First-principles data

## Zr<sub>3</sub>Hf<sub>2</sub>YN<sub>6</sub> (1 0 0) surface (C2/m), slab thickness = 20.6 Å
HISS results
remark: doubtful: it includes the strain energy of another functional's geometry
surface formation energy: 1.76 J/m^2

## Ga<sub>2</sub>Au<sub>2</sub>Y (1 0 0) surface (P4/nmm), slab thickness = 10.6 Å
PET-MAD-S 1.6 (machine-learned potential) results
surface formation energy: 1.19 J/m^2

## MoCs<sub>2</sub>OF<sub>5</sub>, (100)-oriented film, roughly 10 Å in thickness, a {110} face of the cubic parent, outermost fluorine substituted with bromine
r2SCAN results
conduction band minimum below the vacuum level: 4.23 eV

## VPd5Cu4 (P4/mmm), (110) surface, 8.5 Å film
LDA results
remark: doubtful: it includes the strain energy of another functional's geometry
surface formation energy: 2.10 J/m^2

## Al5As3Sb2 (Cm), (010) surface, 4.2 Å film
MS2 results
remark: doubtful: it includes the strain energy of another functional's geometry
surface formation energy: 0.64 J/m^2

## Mo<sub>3</sub>Ti<sub>5</sub> (Pmm2)
r2SCAN+SOC results
average volume per atom: 16.4 A^3/atom

## Ti5Hf2C2N5 (P-1), neutral N vacancy (next to 6 Ti), 28-atom cell
r2SCAN+SOC results
density of electronic states g(E) within roughly 0.4 eV on either side of the Fermi level: 0.343 states/eV per atom

## SnRaLiNaSe<sub>4</sub> (I-4)
r2SCAN results
formation energy from the elements: -1.34 eV/atom